First-principles data

We ran vdW-DF3-opt1 on wurtsalt ZnZrN₂ and found that its hole effective mass (harmonic mean over directions) is 0.460 m0. When Cs2Na2HgSb2 (R-3m) is calculated with DFT-PBEsol (remark: doubtful), the hole effective mass (harmonic mean over directions) is 1.078 m0. When tetragonal Cd₂Be₃S₅ (I4̄m2, tetragonal) is calculated with MS0, the hole effective mass (harmonic mean over directions) is 0.541 m0. When rhombohedral LaBr₃ (R3̄, rhombohedral) is calculated with HLE17 (remark: doubtful), the hole effective mass (harmonic mean over directions) is 5.176 m0. We ran DFT-PBEsol on a two-dimensional (2D) nanosheet of Sn₂S₃Se and found that its hole effective mass (harmonic mean over directions) is 0.339 m0. When orthorhombic CBr₂Se₄ (Pna2₁, orthorhombic) (-0.75% uniaxial strain along [010]) is calculated with r2SCAN+D3(BJ) (remark: doubtful: it relaxed to a cell whose proportions differ from the given one's by over 8%), the hole effective mass (harmonic mean over directions) is 3.240 m0, the strain-induced change in total energy is 0.061 meV per atom and the uniaxial stress (+ tensile, − compressive) is -0.105 GPa. We ran mBJ on tetragonal AuCd₂GaS₄ (I4̄2m, tetragonal) (remark: doubtful) and found that its hole effective mass (harmonic mean over directions) is 1.183 m0. When monoclinic PbGe₂Cl₆ (C2/m, monoclinic) (-2% uniaxial strain along [100]) is calculated with optB88-vdW, the hole effective mass (harmonic mean over directions) is 2.470 m0. We ran DFT-PBEsol on rhombohedral BeCd₆Te₇ (R3, rhombohedral) and found that its hole effective mass (harmonic mean over directions) is 0.184 m0, its G_H is 16.76 GPa, its polycrystalline Young's modulus (Hill) is 44.63 GPa, its elastic constant C11 is 70.25 GPa and its elastic constant C12 is 32.81 GPa. When C8H8OSe2 (P-1) (at 1 GPa) is calculated with BEEF-vdW, the hole effective mass (harmonic mean over directions) is 2.264 m0. We ran r2SCAN+D3(BJ) on C10H4Br4N2 (Cc) (at 4 GPa) (remark: doubtful) and found that its hole effective mass (harmonic mean over directions) is 5.216 m0. When monoclinic Al₂Te₂S₃ (C2/m, monoclinic) is calculated with r2SCAN+D3(BJ) (remark: doubtful), the hole effective mass (harmonic mean over directions) is 0.243 m0. When C5H4N2O2 (P21/m) is calculated with HSE06+D3(BJ) (remark: doubtful), the hole effective mass (harmonic mean over directions) is 6.685 m0. When monoclinic Ag₄InGaB₂S₈ (C2, monoclinic) is calculated with mBJ, the hole effective mass (harmonic mean over directions) is 1.522 m0. We ran mTASK on C6H8B2O4 (P-1) (-1.2% biaxial strain in the (010) plane) (remark: doubtful) and found that its hole effective mass (harmonic mean over directions) is 1.938 m0. We ran DFT-r2SCAN on monoclinic TiZrO₄ (C2/m, monoclinic) (+3% uniaxial strain along [001]) and found that its hole effective mass (harmonic mean over directions) is 2.335 m0, its 50th-percentile optical transition energy is 7.320 eV, its strain-induced change in total energy is 6.151 meV per atom and its uniaxial stress (+ tensile, − compressive) is 5.065 GPa. When tetragonal K₂SnBrI₃ (I4mm, tetragonal) is calculated with DFT-PBEsol, the hole effective mass (harmonic mean over directions) is 0.112 m0. When monoclinic LuScTa₂O₈ (P2, monoclinic) (+1.5% biaxial strain in the (100) plane, other dimensions held) is calculated with DFT-r2SCAN, the hole effective mass (harmonic mean over directions) is 2.229 m0, the strain-induced change in total energy is 5.113 meV per atom and the mean in-plane normal stress in the tension-positive convention is 5.100 GPa. We ran rVV10 on triclinic C₅H₄N₂O₃S₂ (P1̄, triclinic) (-2.4% biaxial strain in the (001) plane) (remark: doubtful) and found that its hole effective mass (harmonic mean over directions) is 1.764 m0. We ran r2SCAN+D3(BJ) on Bi2Si3Se9 (P63/m) and found that its hole effective mass (harmonic mean over directions) is 0.852 m0. When CCl4 (Cmc21) is calculated with r2SCAN+D3(BJ) (remark: doubtful), the hole effective mass (harmonic mean over directions) is 2.392 m0. We ran DFT-PBEsol on tetragonal Li₂TlICl₂ (I4̄2m, tetragonal) and found that its hole effective mass (harmonic mean over directions) is 1.104 m0. We ran r2SCAN+rVV10 on monoclinic C₂I₄O₂Pt₂ (C2/c, monoclinic) (at 6 GPa) and found that its hole effective mass (harmonic mean over directions) is 1.369 m0. When tetragonal KAgTlAlS₄ (I4̄, tetragonal) is calculated with DFT-r2SCAN, the hole effective mass (harmonic mean over directions) is 1.203 m0. We ran r2SCAN+rVV10+SOC on monoclinic Pb₅H₁₀N₂Te₂ (C2/c, monoclinic) (at 6 GPa) and found that its hole effective mass (harmonic mean over directions) is 0.690 m0. We ran DFT (LDA) on tetragonal SrIn₂S₄ (I422, tetragonal) and found that its hole effective mass (harmonic mean over directions) is 0.885 m0, its G_H is 22.61 GPa, its polycrystalline Young's modulus (Hill) is 57.34 GPa, its elastic constant C11 is 65.93 GPa and its elastic constant C12 is 23.17 GPa. When a two-dimensional (2D) nanosheet of Ge₂SeTe (+3% uniaxial strain along a shortest lattice vector) is calculated with DFT-PBEsol, the hole effective mass (harmonic mean over directions) is 0.101 m0, the strain-induced change in total energy is 4.646 meV per atom and the σ_2D (uniaxial, tensile positive) is 1.190 N/m. When rhombohedral Pb₂MgSnS₄ (R3̄m, rhombohedral) is calculated with DFT-r2SCAN, the hole effective mass (harmonic mean over directions) is 0.210 m0. When hexagonal HgZnSSe (P6₃mc, hexagonal) is calculated with DFT-PBEsol (remark: doubtful: the gap is so narrow that the bands may be inverted), the hole effective mass (harmonic mean over directions) is 0.089 m0. When tetragonal SbICl₆ (P4̄2₁m, tetragonal) is calculated with r2SCAN+rVV10 (remark: doubtful), the hole effective mass (harmonic mean over directions) is 5.013 m0. We ran DFT-r2SCAN on orthorhombic ScNbO₄ (Cmmm, orthorhombic) (+0.8% uniaxial strain along [100]) and found that its hole effective mass (harmonic mean over directions) is 2.095 m0, its strain-induced change in total energy is 0.913 meV per atom and its uniaxial stress (+ tensile, − compressive) is 3.503 GPa. When monoclinic Pb₃Ti₂SnO₉ (Cm, monoclinic) (-4.5% uniaxial strain along [001], other dimensions held) is calculated with AM05, the hole effective mass (harmonic mean over directions) is 0.550 m0.